Calculated properties

Formula; Space group; Functional; E_form [eV atom⁻¹]
tetragonal Ga2AlPAs2; I-4m2; PET-OMat-S (machine-learned potential); -0.40